Sr₃Mn₂O₆ (I4/mmm) | r2SCAN+U | shear modulus of elasticity 78.8 GPa | Young modulus 196 GPa | Poisson's ratio 0.24 | ρ 5.26 g/cm^3 | K 126 GPa | universal anisotropy index A^U 0.19
La₂Y₂Sn₂O (I4/mmm) | r²SCAN | volume 27.1 Å³/atom
Au₃GeBi (Imma) | r²SCAN | Im ε_inter at ħω = 3 eV 12 | Im ε_inter at ħω = 5 eV 6.1
Mg₃CdCl₈ (R3̄m) | r2SCAN+rVV10 | volume 22.9 Å³/atom